## interstitial Ir in amorphous Y$_2$O$_3$, in charge state +1, mean value across supercells
DFT-r2SCAN results
remark: a learned potential made the glass
Q$_{Bader}$(Ir) at the initial minimum of the migration path: 0.33 e
net magnetic moment (spin) before the hop: 0.0 μ_B
distance between Ir and the closest neighboring atom in the initial configuration for migration: 2.01 Å
distortion energy of the amorphous matrix in the initial state of migration: 1.42 eV

## Co (cobalt metal) (space group P6$_3$/mmc), decohesion at a (0001) layer of iridium atoms substituting for cobalt, 4.78 Ir atoms/nm² (1 per 4 primitive surface cells), charge-neutral supercell, cleaved between atomic layers 1.98 Å apart, Ir on the relaxed cleavage surface
DFT-PBEsol results
Ir Bader charge: -0.62 e
minimum Ir-Co distance: 2.458 Å
height of iridium relative to the outermost substrate atom: 0.08 Å
μ(Ir): 0.63 μ_B